Calculated properties

Formula & Symmetry & lab value & Theory & Result \\
\hline
monoclinic Ca$_{2}$Sb$_{2}$O$_{2}$Se$_{3}$ & C2/m & - & r2SCAN + SOC & SOC-induced valence-band spin splitting 0.00 meV; spin-splitting parameter α of the valence band 0.00 eV Å; SOC-induced conduction-band spin splitting 0.00 meV; linear spin-splitting coefficient of the conduction band 0.00 eV Å \\
V5Cr4Au & P4/mmm & - & DFT-r2SCAN & σ$_{abs}$/V for a small spherical nanoparticle in water at λ = 400–700 nm 7.8 μm²/μm³; σ$_{abs}$/V for a small spherical nanoparticle in water at λ = 700–1350 nm 5.1 μm²/μm³ \\
ThGe2 & Cmmm & - & DFT-r2SCAN & N(E$_{F}$) 0.32 per eV per atom \\
orthorhombic Au$_{3}$PdBa$_{3}$ & Imm2 & - & DFT-r2SCAN & D(E$_{F}$) with spin-orbit interaction 0.54 per eV per atom \\
tetragonal FeV$_{4}$Ge$_{3}$ & I4/mcm & - & DFT-r2SCAN & mean net atomic charge of V from Bader analysis 0.82 e; mean net atomic charge of Fe from Bader analysis 0.12 e; mean net atomic charge of Ge from Bader analysis -1.14 e \\
rhombohedral IGZO (ZnInGaO$_{4}$) & R3m & ZnInGaO4 (amorphous): electron mass = 0.34 m_e & DFT-r2SCAN & CBM effective mass 0.23 mₑ \\
triclinic SnRb$_{4}$GeTe$_{6}$ & P1 & - & r2SCAN+rVV10 & V/N 42 Å^3/atom \\
monoclinic PuCd$_{2}$Rb$_{2}$Te$_{4}$ & C2/m & - & DFT-HSE06 & calculated direct band gap 0.46 eV \\